Calculated properties

[r²SCAN+rVV10] SrPbBi₂ in P4/mmm: net magnetic moment = 0.00 μB per atom
[r²SCAN] aluminum tantalate (AlTaO₄) in P4̄2₁m: net magnetic moment = 0.00 μB per atom
[r²SCAN+rVV10] Hf₁₆Ta₄TlC₁₆Sb₈ in C2/m: net magnetic moment = 0.00 μB per atom
[r²SCAN] Ti₅NbN₄ in Pmmm (remark: the magnetic order is undecided): net magnetic moment = 0.04 μB per atom
[HSE06+D3] HgZn(SH)SCl in P2₁/m: net magnetic moment = 0.00 μB per atom
[r²SCAN+U] Sr₂GeVO₆ in I4/mmm: net magnetic moment = 0.00 μB per atom
[r²SCAN] Sc₅GaS₄ in I4/m: net magnetic moment = 0.00 μB per atom
[r²SCAN] SrCuAl3 in I4mm: net magnetic moment = 0.00 μB per atom